Computed values

HSE06 gives the (100) surface of Sr2Pt2In in C2/c, monoclinic (14.9 Å thick layer) a density of states within about 0.2 eV of the Fermi level of 0.432 states/eV per atom.